- NiSi [Pmmn, no. 59], (100) slab, 7.4 Å film: DFT-PBEsol work function 4.93 eV; vs observed: NiSi (Pnma): work function = 4.82 eV
- AuCa3 [Pnma, no. 62], (010) slab, 4.9 Å film: DFT (r2SCAN) work function 2.53 eV
- La2Sb [I4/mmm], (100) surface, 4.7 Å film: DFT (r2SCAN) work function 2.75 eV
- TiAs [P63/mmc, no. 194], (11-20) slab, 9.1 Å film: r2SCAN+rVV10 work function 4.35 eV
- FeB-type TiSi [Pnma], (001) surface, 12.5 Å film: DFT (r2SCAN) work function 4.11 eV
- MoP [P-6m2, no. 187], (11-20) slab, 11.2 Å film: DFT-PBE work function 4.69 eV
- Pd3CuSn4 [P-3m1], (10-10) surface, 3.6 Å film: DFT-PBE work function 4.42 eV
- C54 TiGe2 [Fddd, no. 70], (001) slab, 8.8 Å film: DFT-PBE work function 4.08 eV
- SnTaS4 [P2/m, no. 10], ultrathin sheet, 2 layers: DFT (LDA) work function 5.87 eV
- MnFePtGa [F-43m], (110) surface, 8.5 Å film: DFT-PBEsol work function 4.59 eV
- fcc La, (001) slab, 20.6 Å film: DFT (LDA) work function 2.98 eV; vs observed: La (α, hexagonal, P63/mmc): work function = 3.5 eV
- SnCu3, (0001) thin film, about 8 Å thick, with Ga for the outermost Sn: DFT-PBEsol work function 4.80 eV
- Heusler FeCo2Si, (110) slab, 4.0 Å film: DFT-PBE work function 4.73 eV
- SnZrS2Se2 [Pm, no. 6], ultrathin sheet, 2 layers: PBE+D3(BJ) (remark: doubtful) work function 6.02 eV
- NiAs-type SnAu, (10-10) slab, 11.5 Å film: DFT-PBE work function 4.24 eV
- NiCuAl3 [P-3m1], (11-20) surface, 6.1 Å film: DFT (r2SCAN) work function 4.79 eV